First-principles data

| compound | space group | system | functional | remark | result |
|---|---|---|---|---|---|
| RbInTe2 | - | (101) film, about 8 Å thick | HSEsol | - | conduction band minimum below the vacuum level 3.08 eV |
| Ga2InAsSb2 (11-20) | P3m1 | film thickness 6.5 Å | DFT (PBEsol) | - | ionisation energy 4.75 eV |
| GeBiSbTe4 | R3m | neutral interstitial Ge (Ge_i), 28-atom host supercell, chemical potentials taken from the elemental phases | DFT (LDA) | doubtful: it includes the strain energy of another functional's geometry | ΔE_f 1.12 eV |
| ordered Ge0.2Si0.8 (100) | C2/m | film thickness: 16.9 Å, termination: H | DFT (PBE) | - | distance between the slab's top and bottom atomic planes, not counting H 15.81 Å; minimum pair distance r_min (H atoms omitted) 2.350 Å |
| MoRu (11-20) | P-6m2 | film thickness 8.2 Å | DFT (PBEsol) | - | specific surface energy 2.93 J/m² |
| inverse spinel cadmium orthostannate | Imma | - | DFT (PBEsol) | - | E_form -1.39 eV per atom |
| SrAlSi (11-20) | P-6m2 | film thickness 4.2 Å | MACE-MPA-0 (machine-learned potential) | - | specific surface energy 0.90 J/m² |
| Fe6Co6PtNi | P4mm | Ru at the Co position (Ru_Co) (site 4 of 6), x_Ru = 16.7% | DFT (r2SCAN) | - | N(E) within ~0.4 eV of E_F 0.643 states/eV per atom; degree of spin polarisation around E_F -30.62 %; total spin magnetic moment of the cell 28.34 μ_B; largest on-site spin moment 3.106 μ_B |